DFT results

## rhombohedral La3BiO6 (R-3, rhombohedral), p-type conduction
HSE06 with spin–orbit coupling results
Seebeck coefficient at 600 K (doping 1e+18 per cm³): 725 μV/K
Seebeck coefficient at 600 K (doping 1e+19 per cm³): 527 μV/K
Seebeck coefficient at 600 K (doping 1e+20 per cm³): 328 μV/K
Seebeck coefficient at 600 K (doping 1e+21 per cm³): 121 μV/K